Computed values

PET-MAD-S 1.6 (machine-learned potential) run on HfTa2AlC4 in P1, P1 order with 58% unlike pairs finished: E_form = -0.62 eV per atom
r2SCAN+rVV10 run on C21H12OTe2 in P2/c, No. 13 finished: effective mass of electrons = 1.96 m_0
DFT-PBEsol run on RhPtCu2Al2 in Fmm2, No. 42 finished: E_form = -0.21 eV per atom
DFT (r2SCAN) run on LiSb3O4Br2 in Amm2, No. 38 finished: E_form = -1.42 eV per atom